Relaxed structures from a DFT study of Pd on C's site in C (Fd-3m)

They can include metastable forms, forms that only their symmetry keeps from distorting, and reference structures, such as a clean host or a free molecule. Many lattices were held, and may come from another functional. Learned potentials proposed many of the starting structures, and made any amorphous part.

A supercell with the defect (215 C and 1 Pd atoms), relaxed in HSE06:
216
Lattice="0 0 10.6793 0 -10.6793 0 10.6793 0 0" pbc="T T T"
C 4.215 -6.889 0.259
C 2.048 -4.722 0.321
C 0.439 -10.24 0.444
C 4.008 -10.24 0.442
C 7.575 -10.245 0.444
C 2.223 -8.471 0.445
C 5.831 -8.501 0.442
C 9.339 -8.461 0.444
C 0.427 -6.678 0.448
C 7.57 -6.677 0.442
C 5.8 -4.893 0.446
C 9.339 -4.892 0.443
C 0.405 -3.075 0.446
C 4.008 -3.097 0.449
C 7.57 -3.109 0.444
C 2.222 -1.329 0.443
C 5.791 -1.33 0.444
C 9.337 -1.327 0.445
C 3.114 -9.354 1.333
C 6.698 -9.368 1.333
C 10.212 -9.367 1.336
C 1.278 -7.618 1.348
C 4.95 -7.621 1.316
C 8.454 -7.568 1.335
Pd 3.148 -5.808 1.343
C 6.683 -5.784 1.334
C 10.224 -5.785 1.336
C 1.285 -3.955 1.327
C 8.454 -4.001 1.335
C 4.949 -3.946 1.35
C 3.115 -2.214 1.336
C 6.698 -2.201 1.336
C 10.215 -2.205 1.335
C 1.331 -0.445 1.335
C 4.898 -0.445 1.335
C 8.456 -0.446 1.335
C 2.222 -10.239 2.227
C 5.79 -10.238 2.225
C 9.335 -10.244 2.226
C 0.399 -8.499 2.226
C 4.005 -8.469 2.22
C 7.569 -8.46 2.225
C 5.799 -6.675 2.22
C 9.337 -6.677 2.228
C 0.427 -4.893 2.226
C 7.57 -4.891 2.227
C 2.223 -3.096 2.226
C 5.83 -3.068 2.226
C 9.34 -3.109 2.227
C 0.439 -1.33 2.227
C 4.007 -1.328 2.228
C 7.575 -1.325 2.226
C 2.019 -6.859 2.374
C 4.196 -4.68 2.386
C 1.323 -9.361 3.12
C 4.895 -9.348 3.115
C 8.452 -9.348 3.118
C 3.092 -7.601 3.138
C 6.678 -7.564 3.115
C 10.216 -7.574 3.122
C 1.288 -5.803 3.144
C 4.932 -5.76 3.141
C 8.453 -5.784 3.118
C 3.134 -3.955 3.148
C 6.691 -3.993 3.121
C 10.228 -4.003 3.118
C 1.333 -2.218 3.118
C 4.905 -2.205 3.122
C 8.456 -2.22 3.118
C 3.114 -0.444 3.118
C 6.678 -0.442 3.118
C 10.23 -0.447 3.118
C 0.439 -10.241 4.01
C 4.005 -10.236 4.009
C 7.564 -10.233 4.006
C 2.217 -8.485 4.032
C 5.783 -8.453 4.002
C 9.336 -8.459 4.01
C 0.407 -6.678 4.037
C 3.998 -6.667 4.003
C 7.567 -6.674 4.009
C 2.228 -4.897 4.005
C 5.817 -4.887 4.034
C 9.339 -4.893 4.011
C 0.445 -3.114 4.005
C 4.008 -3.075 4.04
C 7.572 -3.109 4.011
C 2.224 -1.329 4.011
C 5.79 -1.326 4.01
C 9.345 -1.335 4.007
C 3.112 -9.358 4.908
C 6.674 -9.343 4.894
C 10.231 -9.347 4.898
C 1.326 -7.57 4.907
C 4.892 -7.562 4.89
C 8.452 -7.566 4.898
C 3.113 -5.783 4.895
C 6.689 -5.782 4.909
C 10.217 -5.786 4.912
C 1.335 -4.005 4.894
C 4.901 -3.995 4.908
C 8.456 -4.002 4.899
C 3.116 -2.206 4.913
C 6.677 -2.221 4.898
C 10.234 -2.225 4.896
C 1.332 -0.446 4.899
C 4.897 -0.442 4.899
C 8.454 -0.445 4.896
C 2.223 -10.24 5.792
C 5.786 -10.233 5.784
C 9.343 -10.235 5.786
C 0.44 -8.458 5.791
C 4.004 -8.456 5.784
C 7.563 -8.455 5.784
C 2.223 -6.676 5.787
C 5.786 -6.673 5.784
C 9.337 -6.675 5.793
C 0.442 -4.895 5.787
C 4.006 -4.892 5.787
C 7.571 -4.893 5.792
C 2.225 -3.112 5.787
C 5.789 -3.11 5.792
C 9.345 -3.113 5.786
C 0.444 -1.336 5.786
C 4.005 -1.327 5.794
C 7.566 -1.333 5.786
C 1.332 -9.346 6.677
C 4.897 -9.346 6.67
C 8.454 -9.345 6.674
C 3.114 -7.565 6.674
C 6.676 -7.566 6.67
C 10.232 -7.566 6.678
C 1.334 -5.785 6.675
C 4.896 -5.784 6.674
C 8.455 -5.785 6.675
C 3.115 -4.004 6.676
C 6.676 -4.002 6.677
C 10.233 -4.003 6.674
C 1.333 -2.224 6.674
C 4.897 -2.223 6.678
C 8.455 -2.224 6.675
C 3.115 -0.446 6.675
C 6.675 -0.445 6.674
C 10.233 -0.445 6.675
C 0.444 -10.234 7.565
C 4.006 -10.243 7.555
C 7.566 -10.236 7.563
C 2.225 -8.457 7.562
C 5.789 -8.459 7.556
C 9.346 -8.456 7.564
C 0.443 -6.675 7.564
C 4.007 -6.677 7.561
C 7.573 -6.675 7.555
C 2.224 -4.894 7.564
C 5.787 -4.895 7.563
C 9.34 -4.894 7.559
C 0.442 -3.112 7.561
C 4.005 -3.113 7.565
C 7.564 -3.114 7.565
C 2.224 -1.33 7.559
C 5.786 -1.336 7.565
C 9.344 -1.334 7.564
C 3.117 -9.364 8.435
C 4.903 -7.573 8.439
C 8.457 -7.567 8.449
C 6.693 -5.787 8.436
C 10.222 -5.783 8.443
C 1.329 -3.999 8.446
C 3.113 -2.213 8.443
C 4.897 -0.448 8.45
C 6.678 -9.347 8.45
C 10.235 -9.345 8.454
C 1.336 -7.564 8.457
C 3.115 -5.786 8.454
C 4.894 -4.006 8.457
C 8.454 -4.003 8.451
C 6.675 -2.226 8.454
C 10.232 -2.223 8.452
C 1.333 -0.445 8.451
C 8.455 -0.446 8.453
C 2.224 -10.239 9.339
C 5.791 -10.243 9.338
C 9.346 -10.235 9.342
C 0.445 -8.455 9.345
C 4.009 -8.495 9.307
C 7.573 -8.46 9.338
C 2.231 -6.673 9.345
C 5.824 -6.68 9.308
C 9.341 -6.676 9.34
C 0.416 -4.89 9.32
C 4.002 -4.902 9.345
C 7.569 -4.894 9.339
C 2.22 -3.086 9.321
C 5.785 -3.115 9.346
C 9.339 -3.111 9.34
C 0.441 -1.329 9.34
C 4.006 -1.332 9.34
C 7.565 -1.336 9.343
C 1.334 -9.351 10.232
C 4.905 -9.364 10.226
C 8.457 -9.349 10.231
C 3.137 -7.613 10.198
C 6.693 -7.576 10.226
C 10.229 -7.566 10.233
C 1.299 -5.769 10.215
C 4.941 -5.807 10.199
C 8.455 -5.785 10.231
C 3.098 -3.97 10.216
C 6.68 -4.004 10.233
C 10.22 -3.996 10.23
C 1.326 -2.211 10.23
C 4.896 -2.219 10.233
C 8.454 -2.222 10.232
C 3.115 -0.446 10.231
C 6.679 -0.448 10.231
C 10.231 -0.444 10.232
